Computed values

Crystal & Symmetry & Theory & Formation energy [eV/atom] \\
\hline
MnCo2Mg3 & P4/mmm & HSE06 hybrid DFT & 0.1 \\
Ni6Ir & R-3m, No. 166 & r2SCAN meta-GGA & 0.1 \\
AlAg2Ti3 & P4/mmm, No. 123 & r2SCAN+rVV10 & -0.1 \\
carbon diselenide & P42/mnm, No. 136 & rVV10 & 0.7 \\